First-principles data

Task: estimate the DFT-HSE06 result for SrN₆ (010) [Fddd, #70] (11.5 Å thick film).
Answer: surface energy σ 0.31 J m⁻²

Task: estimate the r2SCAN+rVV10 result for ordered Sr₀.₈Ca₀.₂S (100) [I4/mmm, #139] (8.4 Å thick film).
Answer: surface energy σ 1.02 J m⁻²

Q: What does MEAM (force field) give for Ni₅Co (11-20) [P-6m2, #187] (6.1 Å thick film)?
A: The surface energy σ is 2.00 J m⁻².

Task: estimate the r2SCAN+rVV10 result for InPt₃ (0001) [P6₃/mmc, #194] (4.6 Å thick film).
Answer: surface energy σ 1.71 J m⁻²

Q: What does PET-OMat-S (machine-learned potential) give for Fe₄ZrSi₂ (001) [P4₂/mnm, #136] (3.7 Å thick film)?
A: The surface energy σ is 2.29 J m⁻².

Q: What does DFT-r2SCAN give for AlGaAsSb (010) [Pmm2, #25] (18.8 Å thick film)?
A: The surface energy σ is 0.65 J m⁻².

Task: estimate the DFT-HSE06 result for CuCo₂Sc₄ (0001) [R-3m, #166] (21.1 Å thick film) (remark: doubtful: it includes the strain energy of another functional's geometry).
Answer: surface energy σ 1.16 J m⁻²

Task: estimate the MACE-MPA-0 (machine-learned potential) result for AlGa₂Rh₄Y (10-10) [R-3m, #166] (6.2 Å thick film).
Answer: surface energy σ 1.57 J m⁻²

Task: estimate the HSEsol result for Y₃Te₂S₂ (001) [C2/m, #12] (7.2 Å thick film) (remark: doubtful: it includes the strain energy of another functional's geometry).
Answer: surface energy σ 0.44 J m⁻²

Task: estimate the MACE-MPA-0+D3(BJ) (machine-learned potential) result for IrRb₄O₄ (010) [C2/m, #12] (6.5 Å thick film).
Answer: surface energy σ 0.55 J m⁻²

Q: What does PET-MAD-S 1.6 (machine-learned potential) give for ZnCaSrAs₂ (010) [Cmc2₁, #36] (8.2 Å thick film)?
A: The surface energy σ is 0.85 J m⁻².

Task: estimate the DFT-r2SCAN result for InAuTi₄C₂ (11-20) [P-6m2, #187] (4.6 Å thick film).
Answer: surface energy σ 2.18 J m⁻²